DFT results

carbon (C) [R-3m], 2D sheet, 3 ML / rev-vdW-DF2 / cleavage energy: 0.35 J m⁻²
TaWSe4 [Pmmn], 2D sheet, 2 ML / PBE+D3(BJ) / cleavage energy: 0.62 J m⁻²
HfSSe [P2/m], 2D sheet, 2 ML / PET-OMat-S+D3(BJ) (machine-learned potential) / cleavage energy: 0.42 J m⁻²
1T-TiSSe [P3m1], sheet, 1 layer / r2SCAN+SOC (remark: doubtful: it includes the strain energy of another functional's geometry) / cleavage energy: 0.08 J m⁻²